At the DFT-HSE06 level, a neutral Ta-on-Co antisite defect in TaRuCoZn (#216) (32-atom supercell, referenced to the pure elements) (remark: doubtful: it includes the strain energy of another functional's geometry) shows an E_f of 2.26 eV.
According to DFT-PBEsol, a neutral Mg-on-Rh antisite defect (site 4 of 4) in Mg3LaRh8 (#8) (36-atom supercell, referenced to the pure elements) has an E_f of -0.30 eV.